1. Sr7Ag3 (space group P63mc): r2SCAN+SOC density of states within about 0.4 eV of the Fermi level 0.851 states/eV per atom
2. Cu<sub>5</sub>GePt<sub>4</sub> (space group P-1), neutral Pt vacancy (next to 8 Cu, 1 Ge and 3 Pt), 30-atom supercell, elemental reference states: PET-OMat-S (machine-learned potential) formation energy 1.5 eV
3. Ga<sub>2</sub>Te<sub>5</sub> (space group C2/m), neutral Ga vacancy, supercell of 35 atoms, under tellurium-rich conditions: r2SCAN+D3(BJ) formation energy 1.5 eV
4. NiSeO3 (space group Pnma), (100) surface, 8.8 Å film: DFT (r2SCAN) (remark: not the ground state) largest spin moment on one atom 1.712 μB
5. AgBO<sub>4</sub>Zn<sub>2</sub>(100) surface (space group I-42m), d<sub>slab</sub> = 7.1 Å: DFT (r2SCAN) surface energy 1.5 J/m²
6. InRhF6 (space group C2/m), sheet, 2 layers: r2SCAN+D3(BJ) electron affinity 5.5 eV
7. Al<sub>2</sub>CdO<sub>6</sub>Sn (space group P-3m1): DFT (PBEsol) calculated gap between filled and empty levels 0.000 eV
8. Ge<sub>3</sub>Sn<sub>2</sub> (space group Cm): DFT (r2SCAN) lattice constant a 7.401 Å, lattice constant b 4.279 Å, lattice constant c 17.61 Å
9. RbAgC2 (space group P4/mmm), (110) surface, 12.6 Å film: DFT (PBEsol) electron affinity 2.6 eV
10. rock-salt SnSe (space group Fm-3m), Co substituting for Sn, 3.7% Co: DFT-LDA (remark: doubtful: the moment doesn't fit the electron count, so bands are partly filled on this k-mesh) calculated gap between filled and empty levels 0.000 eV
11. Ga<sub>3</sub>Mn<sub>2</sub> (space group P4/m): DFT (r2SCAN) formation energy -0.2 eV per atom
12. Cu<sub>3</sub>Ni<sub>3</sub>Sn<sub>2</sub> (space group Pmmm), neutral Sn on the Ni site (next to 4 Cu, 4 Ni and 4 Sn), 32-atom supercell, elemental reference states: PET-OMat-S (machine-learned potential) formation energy 1.5 eV
13. GaRu<sub>4</sub>Zr<sub>3</sub> (space group R-3m), In on the Ga site, sublattice concentration 1/4: r2SCAN-L (remark: doubtful: it includes the strain energy of another functional's geometry) substitution energy 0.5 eV
14. Mg<sub>5</sub>NiPd<sub>4</sub>(110) surface (space group P4/mmm), d<sub>slab</sub> = 8.5 Å: DFT-LDA (remark: doubtful) density of states within about 0.2 eV of the Fermi level 0.388 states/eV per atom
15. Zr3Cu4Al2 (space group C2/m), (001) surface, 14.1 Å film: DFT (r2SCAN) calculated band gap 0.0 eV
16. NbGaF6 (space group P312), Mo substituting for Nb, 1 in 6: hybrid DFT (HSE06) (remark: doubtful) calculated widest gap near the Fermi level 1.257 eV
17. Co<sub>2</sub>Ni<sub>3</sub>Pd<sub>2</sub> (space group R3m): DFT (r2SCAN) volume 12 Å³ per atom
18. Ga<sub>12</sub>Mn(001) surface (space group Im-3), d<sub>slab</sub> = 3.7 Å: hybrid DFT (HSE06) density of states within about 0.2 eV of the Fermi level 0.382 states/eV per atom, spin polarisation near the Fermi level -5.84 %, largest spin moment on one atom 4.176 μB
19. TiVSn (space group I4/mmm), (001) surface, 7.1 Å film: DFT-LDA calculated band gap 0.0 eV
20. TaW2Mo (space group P4mm), (110) surface, 4.5 Å film: hybrid DFT (HSE06) density of states within about 0.2 eV of the Fermi level 0.886 states/eV per atom
21. TiAl3, (111) film, about 9 Å thick, with Pt for the outermost Al: DFT (PBEsol) work function 4.5 eV
22. cubic SrTiO3 (space group Pm-3m), neutral O vacancy, 40-atom cell, from the pure elements: hybrid DFT (HSE06) (remark: doubtful: it includes the strain energy of another functional's geometry) formation energy 6.2 eV
23. Al<sub>4</sub>Au<sub>3</sub>SnY<sub>2</sub> (space group C222), Zn on the Al site (site 1 of 3), sublattice concentration 1/12: PET-OMAD-S (machine-learned potential) substitution energy 0.6 eV
24. InMg<sub>9</sub>Sn<sub>2</sub> (space group P4/mmm), neutral In on the Sn site, simulation box of 24 atoms: r2SCAN+SOC (remark: doubtful) density of states within about 0.4 eV of the Fermi level 0.338 states/eV per atom